Calculated properties

| Crystal | Symmetry | System | Theory | Energy difference ΔE with respect to the unstrained lattice [meV per atom] | Average in-plane stress (tensile positive) [GPa] |
|---|---|---|---|---|---|
| BaMg$_2$AgSi | #107 | +2% biaxial strain in the (001) plane | r2SCAN meta-GGA | 4.420 | 1.450 |